Simulation summary

1. slab model of the monoclinic Hf0.5Zr0.5O2 (110) surface (P21/c, free-standing, 8 cation layers), Hf and Zr ordered on alternate planes, bare 1×2 slab: r2SCAN+rVV10 (remark: not checked against measurements) distance between cation planes 7 and 8, counting from the side with the higher vacuum potential 1.267 Å
2. a free-standing (101) film of 8 cation layers cut from polar orthorhombic (Pca21) HfO2, polar axis c, in-plane lattice relaxed, with areas as cut, bare, faces named by its polarization as cut: r2SCAN+rVV10 (remark: not checked against measurements; the film left that phase as it relaxed, and what it became depends on the search) distance between cation planes 7 and 8, counting from the positively polarised side 1.786 Å